P at the fcc Ir Σ5 (310)[001] symmetric tilt GB, solute coverage of one atom per 0.94 nm² by DFT-PBEsol (remark: the same calculation in r2SCAN missed its lab check) -> solute segregation energy to the lowest-energy site from a substitutional site in bulk Ir (negative if bound) -2.26 eV